Calculated properties

the gas-phase dissociative ionization e⁻ + Ni(CO)(PMe3) → Ni(PMe3)⁺ + CO + 2 e⁻ by CCSD(T)//ωB97X-D3(BJ) (remark: not checked against measurements; some of this molecule's thresholds have a large triples correction) -> 0 K thermochemical threshold energy 8.19 eV
rutile GeO2, mercury replacing germanium (HgGe), total magnetic moment 1 μB for q = +1 and 2 μB for q = 0 by DD-r²SCAN (remark: such values missed their lab check) -> FWHM at 0 K of the luminescence from electron capture by a centre of charge +1 0.67 eV
WO3(001) (monoclinic phase, bare surface), etch step CHF3(g) → CHF2 (on 1 O) + F (on 1 W) (CHF3 breaking its C-F bond), 1.08 nm² surface cell by transition-state theory on RPBE//r²SCAN+rVV10 (remark: not checked against measurements; a lower path may exist) -> common logarithm of the reaction frequency per free site in s⁻¹ at 25 °C, gas supplied at 1 Torr -35.9, common logarithm of the reaction frequency per free site in s⁻¹ at 250 °C, gas supplied at 1 Torr -20.0, common logarithm of the reaction frequency per free site in s⁻¹ at 600 °C, gas supplied at 1 Torr -11.4
a single Co adatom on Al(111) with Cu in a quarter of its top layer by transition-state theory on r²SCAN+rVV10 (remark: not checked against measurements; a lower site may have been missed; the adatom is metastable, as it's lower once it enters or rearranges the surface; functionals disagree on its spin; the added element's arrangement is assumed; the prefactor is assumed, and may be tenfold off) -> exchange rate per path with a surface atom at 25 °C 2.7e+11 s⁻¹
ordered ZnSe0.25S0.75 (P-43m, No. 215), interstitial arsenic atom (As_i), ordered alloy, chemical potentials referenced to the elemental phases by r²SCAN with HSE06 band edges (remark: a lower state may be missing; not checked against measurements) -> formation energy with the Fermi level at midgap 3.72 eV, defect charge state q (EF at midgap) 0.00 e
gas-phase ligand exchange Pt(CH3)2(cod) + SiCl4 → Pt(CH3)(cod)Cl + SiCl3CH3, cod: 1,5-cyclooctadiene by transition-state theory with Eckart tunneling on r²SCAN-D4//ωB97X-D3(BJ) (remark: not checked against measurements; part of the path wasn't followed, so the barrier may be higher) -> log₁₀ of the rate coefficient in cm³ molecule⁻¹ s⁻¹ at 100 °C in the high-pressure limit -33.7, log₁₀ of the rate coefficient in cm³ molecule⁻¹ s⁻¹ at 200 °C in the high-pressure limit -29.9, log₁₀ of the rate coefficient in cm³ molecule⁻¹ s⁻¹ at 300 °C in the high-pressure limit -27.4, log₁₀ of the rate coefficient in cm³ molecule⁻¹ s⁻¹ at 400 °C in the high-pressure limit -25.6
amorphous MgAl2O4, one N2 molecule, at one cell's bottleneck, in a ring of 4 Al, 1 Mg and 5 O atoms, centred 1.09 Å from the nearest atom of the undisturbed glass, closest contact N to Mg 2.26 Å, at the transition state by r²SCAN+rVV10 (remark: a learned potential made the glass; bonds of the glass change; a lower path may be missing) -> net Bader charge on the molecule -0.24 e, bond length r of the molecule 1.126 Å, largest single-atom displacement of the glass network 1.22 Å, strain energy of the glass network 2.53 eV, residual strain energy E_strain after removing the gas 0.71 eV
gaseous SbCl2(SMe), name: dichloro(methanethiolato)antimony by binary-encounter-Bethe (BEB) theory on G0W0 levels//ωB97X-D3(BJ) (remark: not checked against measurements) -> electron-impact ionisation rate coefficient for Maxwellian electrons at kT = 2 eV 5.6e-16 m³/s, electron-impact ionisation rate coefficient for Maxwellian electrons at kT = 3 eV 4.6e-15 m³/s, electron-impact ionisation rate coefficient for Maxwellian electrons at kT = 5 eV 2.9e-14 m³/s, electron-impact ionisation rate coefficient for Maxwellian electrons at kT = 10 eV 1.4e-13 m³/s
A-type La2O3, defect pair of nitrogen replacing oxygen and silicon replacing lanthanum (NO–SiLa), charge +1, spin 1/2, on the O site with 6 La at a mean 2.73 Å, about Cs symmetry, nucleus: La with 6 O at 2.39 to 2.73 Å and 1 N at 2.41 Å, 2.41 Å from the atom with the most spin by HSE06 (remark: this charge is never the stable one; the isotropic part lacks core polarization) -> smallest-magnitude principal value of the HFC tensor A(¹³⁹La) 218 MHz, intermediate-magnitude principal value of the ¹³⁹La hyperfine tensor 218 MHz, ¹³⁹La A-tensor principal component (largest in magnitude) 409 MHz
C_Si substitutional defect at the coincidence-site interface of tetragonal-phase WSi2(110) and N-terminated TiN(111), one impurity atom per 0.71 nm², near-coincidence match of 4:9 surface cells, in-plane rotation 0.2°, misfit accommodated by straining TiN 1.2% and 0.4% by r2SCAN (remark: not checked against measurements; an idealized interface, with no sites tried inside the TiN; the fracture surfaces are metastable) -> impurity segregation energy to the cleaved TiN face from substitutional solution in bulk WSi2 (negative favours segregation) -1.70 eV
monoclinic Ga2O3, defect pair of iron replacing gallium and lithium replacing gallium (FeGa–LiGa), charge 0, spin 5/2, on the Ga site with 4 O at a mean 1.84 Å and the Ga site with 6 O at a mean 2.00 Å, about C1 symmetry, nucleus: Ga with 6 O at 1.93 to 2.07 Å, 4.68 Å from the atom with the most spin by r²SCAN on HSE06 geometries -> ⁶⁹Ga quadrupolar coupling constant CQ 11.5 MHz, integrated spin magnetization in the atom's Voronoi volume -0.008 electrons
ZrC (Fm-3m, No. 225), platinum replacing carbon (PtC) by r2SCAN (remark: not checked against measurements) -> solution energy of Pt relative to bulk Pt and diamond 3.25 eV
amorphous In-Zn mixed oxide with a molar In-to-Zn ratio of 1:1, Zn atom (bonded to 4 O; 3.49 Å from the defect) at an O vacancy (charge +2; the missing O was bonded to 2 In and 2 Zn; nearest metals Zn at 2.4 Å, In at 2.5 Å, Zn at 2.7 Å, In at 2.8 Å and Zn at 2.9 Å) by LAK on r²SCAN geometries (remark: such values missed their lab check; a learned potential made the glass; the sign means little, as η is near 1) -> ⁶⁷Zn NMR quadrupolar coupling parameter C_Q -15.8 MHz
B1 MgO, interstitial sulfur atom (S_i), ground-state configuration along the migration path by PBEsol (remark: a rival form or path lies close; not checked against measurements) -> V_rel (q = +2, EF = VBM) 29.9 Å3, ΔV_rel (q = +2, EF = EC) 49.5 Å3
gaseous Mo(iPrCp)2, name: bis(isopropylcyclopentadienyl)molybdenum by binary-encounter-Bethe (BEB) theory on G0W0 levels//ωB97X-D3(BJ) (remark: not checked against measurements) -> electron-impact total ionization cross section (TICS) at 50 eV 48.4 Å², electron-impact total ionization cross section (TICS) at 70 eV 50.3 Å², electron-impact total ionization cross section (TICS) at 100 eV 48.3 Å², electron-impact total ionization cross section (TICS) at 200 eV 37.6 Å², electron-impact total ionization cross section (TICS) at 500 eV 21.8 Å², electron-impact total ionization cross section (TICS) at 1000 eV 13.1 Å²
alpha-Al2O3 (R-3c), C on Al's site next to La on Al's site, charge +2, C1 symmetry, local vibrational mode: the 3rd highest of 3, mostly of atoms other than the defect's C by PBEsol at r²SCAN's lattice (remark: its lab check passed, but had no case like this) -> ω_harm 1046 cm^-1